| Compound | Space group | Theory | Result |
|---|---|---|---|
| AlVFe2 | P4/mmm | r²SCAN | Bader volume averaged over Fe sites 15.6 Å³; Bader volume averaged over V sites 9.0 Å³; Bader volume averaged over Al sites 5.5 Å³ |
| Al2KBr7 | P2_1/c | r²SCAN+rVV10 | Bader volume averaged over K sites 22.2 Å³; Bader volume averaged over Al sites 5.3 Å³; Bader volume averaged over Br sites 41.5 Å³ |
| BaMn(SeO4)2 | R-3 | r²SCAN+U | Bader volume averaged over Ba sites 24.3 Å³; Bader volume averaged over Mn sites 10.0 Å³; Bader volume averaged over Se sites 8.2 Å³; Bader volume averaged over O sites 15.0 Å³ |
| ReWScO8 | P3m1 | r²SCAN+rVV10 | Bader volume averaged over Sc sites 8.5 Å³; Bader volume averaged over W sites 11.4 Å³; Bader volume averaged over Re sites 11.5 Å³; Bader volume averaged over O sites 17.4 Å³ |
| Pt2Ni8Si | C2/m | r²SCAN | Bader volume averaged over Ni sites 10.3 Å³; Bader volume averaged over Pt sites 16.2 Å³; Bader volume averaged over Si sites 10.9 Å³ |
| Co12Zr2Si7 | P-6 | r²SCAN | Bader volume averaged over Zr sites 13.0 Å³; Bader volume averaged over Co sites 12.0 Å³; Bader volume averaged over Si sites 11.5 Å³ |
| CH6CaN2O10Re2 | P-1 | r²SCAN+rVV10 | Bader volume averaged over Ca sites 11.6 Å³; Bader volume averaged over Re sites 11.5 Å³; Bader volume averaged over C sites 3.6 Å³; Bader volume averaged over O sites 16.8 Å³; Bader volume averaged over N sites 15.8 Å³; Bader volume averaged over H sites 2.7 Å³ |
| Pd6CuSb | C2/m | r²SCAN | Bader volume averaged over Pd sites 15.5 Å³; Bader volume averaged over Cu sites 11.7 Å³; Bader volume averaged over Sb sites 16.5 Å³ |